Simulation summary

compound  space group  system  method  iron heat of solution [eV]  solution enthalpy ΔH_sol of Fe at the solid solubility limit [eV]  ΔV per Fe atom [Å3]
Ru₃Si  #123  dilute Fe impurity  r²SCAN  0.00  0.61  -0.1